Simulation summary

| Formula | Space group | Case | Method | Substitution energy E_sub [eV] |
|---|---|---|---|---|
| cesium yttrium indium bromide CsYIn2Br6 | R3 | I-for-Br substitution (site 1 of 2), 1 out of 18 | MACE-MPA-0 (machine-learned potential) | 0.54 |